First-principles data

Task: estimate the r²SCAN result for FeW3B4 [Pmm2, No. 25].
Answer: tungsten 5d density of states at the Fermi energy per eV per tungsten atom 0.32, iron 3d density of states at the Fermi energy per eV per iron atom 0.72 and boron 2p density of states at the Fermi energy per eV per boron atom 0.057

Q: What does r²SCAN give for SmCoSi [P4/nmm]?
A: The samarium 5d density of states at the Fermi energy per eV per samarium atom is 0.43, the cobalt 3d density of states at the Fermi energy per eV per cobalt atom is 0.34 and the silicon 3p density of states at the Fermi energy per eV per silicon atom is 0.20.

Task: estimate the r²SCAN result for In2AgMg [I4/mmm, No. 139].
Answer: silver 4d density of states at the Fermi energy per eV per silver atom 0.039, indium 5s density of states at the Fermi energy per eV per indium atom 0.11 and indium 5p density of states at the Fermi energy per eV per indium atom 0.36

Q: What does r²SCAN give for GaRh3Ti2 [P-3m1, No. 164]?
A: The titanium 3d density of states at the Fermi energy per eV per titanium atom is 1.15, the rhodium 4d density of states at the Fermi energy per eV per rhodium atom is 0.75, the gallium 4s density of states at the Fermi energy per eV per gallium atom is 0.027 and the gallium 4p density of states at the Fermi energy per eV per gallium atom is 0.28.

Task: estimate the r²SCAN result for La6RhPt5 [C2/m].
Answer: lanthanum 5d density of states at the Fermi energy per eV per lanthanum atom 0.54, lanthanum 4f density of states at the Fermi energy per eV per lanthanum atom 0.068, rhodium 4d density of states at the Fermi energy per eV per rhodium atom 0.098 and platinum 5d density of states at the Fermi energy per eV per platinum atom 0.051

Task: estimate the r²SCAN result for BiRh3 [Pm-3m, No. 221].
Answer: rhodium 4d density of states at the Fermi energy per eV per rhodium atom 0.46, bismuth 6s density of states at the Fermi energy per eV per bismuth atom 0.022 and bismuth 6p density of states at the Fermi energy per eV per bismuth atom 0.013

Task: estimate the r²SCAN result for TaHf3C2As2 [P3m1, No. 156].
Answer: hafnium 5d density of states at the Fermi energy per eV per hafnium atom 0.54, tantalum 5d density of states at the Fermi energy per eV per tantalum atom 0.80, carbon 2p density of states at the Fermi energy per eV per carbon atom 0.082, arsenic 4s density of states at the Fermi energy per eV per arsenic atom 0.014 and arsenic 4p density of states at the Fermi energy per eV per arsenic atom 0.21

Q: What does r²SCAN give for Pd8SnAs2 [C2/m]?
A: The palladium 4d density of states at the Fermi energy per eV per palladium atom is 0.27, the tin 5s density of states at the Fermi energy per eV per tin atom is 0.080, the tin 5p density of states at the Fermi energy per eV per tin atom is 0.36, the arsenic 4s density of states at the Fermi energy per eV per arsenic atom is 0.054 and the arsenic 4p density of states at the Fermi energy per eV per arsenic atom is 0.46.

Task: estimate the r2SCAN+rVV10 result for La5AuSe4 [Immm].
Answer: lanthanum 5d density of states at the Fermi energy per eV per lanthanum atom 0.93, lanthanum 4f density of states at the Fermi energy per eV per lanthanum atom 0.14, gold 5d density of states at the Fermi energy per eV per gold atom 0.11 and selenium 4p density of states at the Fermi energy per eV per selenium atom 0.072

Q: What does r²SCAN give for Pb2Zr6O [P4/mnc, No. 128]?
A: The zirconium 4d density of states at the Fermi energy per eV per zirconium atom is 0.72, the lead 6s density of states at the Fermi energy per eV per lead atom is 0.012, the lead 6p density of states at the Fermi energy per eV per lead atom is 0.13 and the oxygen 2p density of states at the Fermi energy per eV per oxygen atom is 0.073.

Task: estimate the r²SCAN result for IrFe4W [F-43m, No. 216].
Answer: tungsten 5d density of states at the Fermi energy per eV per tungsten atom 0.77, iron 3d density of states at the Fermi energy per eV per iron atom 0.53 and iridium 5d density of states at the Fermi energy per eV per iridium atom 0.62

Q: What does r²SCAN give for AuAg2Mg3Sc2 [P-4m2, No. 115]?
A: The scandium 3d density of states at the Fermi energy per eV per scandium atom is 1.21, the silver 4d density of states at the Fermi energy per eV per silver atom is 0.050 and the gold 5d density of states at the Fermi energy per eV per gold atom is 0.077.

Q: What does r²SCAN give for TiRh2Ge [I4/mmm, No. 139]?
A: The rhodium 4d density of states at the Fermi energy per eV per rhodium atom is 0.23, the titanium 3d density of states at the Fermi energy per eV per titanium atom is 0.46, the germanium 4s density of states at the Fermi energy per eV per germanium atom is 0.005 and the germanium 4p density of states at the Fermi energy per eV per germanium atom is 0.16.

Task: estimate the r²SCAN result for Ni5Zn2AlB2 [P4/mbm].
Answer: nickel 3d density of states at the Fermi energy per eV per nickel atom 0.56, zinc 3d density of states at the Fermi energy per eV per zinc atom 0.011, aluminum 3p density of states at the Fermi energy per eV per aluminum atom 0.26 and boron 2p density of states at the Fermi energy per eV per boron atom 0.36

Q: What does r²SCAN give for PtNi [Pm, No. 6]?
A: The nickel 3d density of states at the Fermi energy per eV per nickel atom is 0.84 and the platinum 5d density of states at the Fermi energy per eV per platinum atom is 0.52.

Q: What does r²SCAN give for Sc2Ru6BC [Fm-3m]?
A: The scandium 3d density of states at the Fermi energy per eV per scandium atom is 0.67, the ruthenium 4d density of states at the Fermi energy per eV per ruthenium atom is 1.03, the boron 2p density of states at the Fermi energy per eV per boron atom is 0.20 and the carbon 2p density of states at the Fermi energy per eV per carbon atom is 0.14.

Task: estimate the r²SCAN result for Pt2HfCa [P4/mmm, No. 123].
Answer: calcium 3d density of states at the Fermi energy per eV per calcium atom 0.38, hafnium 5d density of states at the Fermi energy per eV per hafnium atom 0.70 and platinum 5d density of states at the Fermi energy per eV per platinum atom 0.20

Q: What does r²SCAN give for Al2CaSrSi2 [P-3m1, No. 164]?
A: The strontium 4d density of states at the Fermi energy per eV per strontium atom is 0.60, the calcium 3d density of states at the Fermi energy per eV per calcium atom is 0.49, the aluminum 3p density of states at the Fermi energy per eV per aluminum atom is 0.28 and the silicon 3p density of states at the Fermi energy per eV per silicon atom is 0.15.

Task: estimate the r²SCAN result for PdIrTi2 [Fm-3m, No. 225].
Answer: titanium 3d density of states at the Fermi energy per eV per titanium atom 1.24, iridium 5d density of states at the Fermi energy per eV per iridium atom 0.26 and palladium 4d density of states at the Fermi energy per eV per palladium atom 0.41

Task: estimate the r²SCAN result for GaMgYLa [F-43m, No. 216].
Answer: lanthanum 5d density of states at the Fermi energy per eV per lanthanum atom 1.01, lanthanum 4f density of states at the Fermi energy per eV per lanthanum atom 0.11, yttrium 4d density of states at the Fermi energy per eV per yttrium atom 1.08, gallium 4s density of states at the Fermi energy per eV per gallium atom 0.031 and gallium 4p density of states at the Fermi energy per eV per gallium atom 0.086

Task: estimate the r²SCAN result for RuTl6O6 [R-3, No. 148].
Answer: thallium 6s density of states at the Fermi energy per eV per thallium atom 0.055, thallium 6p density of states at the Fermi energy per eV per thallium atom 0.054, ruthenium 4d density of states at the Fermi energy per eV per ruthenium atom 0.56 and oxygen 2p density of states at the Fermi energy per eV per oxygen atom 0.17

Q: What does r²SCAN give for Ni9La3Si2 [Immm, No. 71]?
A: The lanthanum 5d density of states at the Fermi energy per eV per lanthanum atom is 0.49, the lanthanum 4f density of states at the Fermi energy per eV per lanthanum atom is 0.060, the nickel 3d density of states at the Fermi energy per eV per nickel atom is 0.57 and the silicon 3p density of states at the Fermi energy per eV per silicon atom is 0.44.

Q: What does r²SCAN give for SnAu4 [C2/m, No. 12]?
A: The gold 5d density of states at the Fermi energy per eV per gold atom is 0.075, the tin 5s density of states at the Fermi energy per eV per tin atom is 0.10 and the tin 5p density of states at the Fermi energy per eV per tin atom is 0.40.

Task: estimate the r²SCAN result for BaSr19 [P4/mmm].
Answer: barium 5d density of states at the Fermi energy per eV per barium atom 1.01 and strontium 4d density of states at the Fermi energy per eV per strontium atom 0.54

Q: What does r²SCAN give for SnTa3B2 [P63/mmc, No. 194]?
A: The tantalum 5d density of states at the Fermi energy per eV per tantalum atom is 0.46, the tin 5s density of states at the Fermi energy per eV per tin atom is 0.009, the tin 5p density of states at the Fermi energy per eV per tin atom is 0.15 and the boron 2p density of states at the Fermi energy per eV per boron atom is 0.056.

Task: estimate the r²SCAN result for Ga2AgCa [Cmcm, No. 63].
Answer: calcium 3d density of states at the Fermi energy per eV per calcium atom 0.27, silver 4d density of states at the Fermi energy per eV per silver atom 0.048, gallium 4s density of states at the Fermi energy per eV per gallium atom 0.041 and gallium 4p density of states at the Fermi energy per eV per gallium atom 0.31

Q: What does r²SCAN give for RuFeTaZr [P4mm, No. 99]?
A: The zirconium 4d density of states at the Fermi energy per eV per zirconium atom is 0.44, the tantalum 5d density of states at the Fermi energy per eV per tantalum atom is 0.47, the iron 3d density of states at the Fermi energy per eV per iron atom is 0.44 and the ruthenium 4d density of states at the Fermi energy per eV per ruthenium atom is 0.24.

Task: estimate the r²SCAN result for Co14FeCr [P4/mmm, No. 123].
Answer: chromium 3d density of states at the Fermi energy per eV per chromium atom 0.86, iron 3d density of states at the Fermi energy per eV per iron atom 0.52 and cobalt 3d density of states at the Fermi energy per eV per cobalt atom 0.55

Q: What does r²SCAN give for IrCa2 [I4/mcm, No. 140]?
A: The calcium 3d density of states at the Fermi energy per eV per calcium atom is 0.35 and the iridium 5d density of states at the Fermi energy per eV per iridium atom is 0.35.

Task: estimate the r2SCAN+rVV10 result for SnSr2BaN [P4/mmm, No. 123].
Answer: barium 5d density of states at the Fermi energy per eV per barium atom 0.47, strontium 4d density of states at the Fermi energy per eV per strontium atom 0.33, tin 5s density of states at the Fermi energy per eV per tin atom 0.008, tin 5p density of states at the Fermi energy per eV per tin atom 1.95 and nitrogen 2p density of states at the Fermi energy per eV per nitrogen atom 0.25

Task: estimate the r²SCAN result for LaPd3S4 [Pm-3n].
Answer: lanthanum 5d density of states at the Fermi energy per eV per lanthanum atom 0.018, lanthanum 4f density of states at the Fermi energy per eV per lanthanum atom 0.080, palladium 4d density of states at the Fermi energy per eV per palladium atom 0.54 and sulfur 3p density of states at the Fermi energy per eV per sulfur atom 0.31

Task: estimate the r²SCAN result for Mg6Sr2Si3 [P-62m, No. 189].
Answer: strontium 4d density of states at the Fermi energy per eV per strontium atom 0.52 and silicon 3p density of states at the Fermi energy per eV per silicon atom 0.34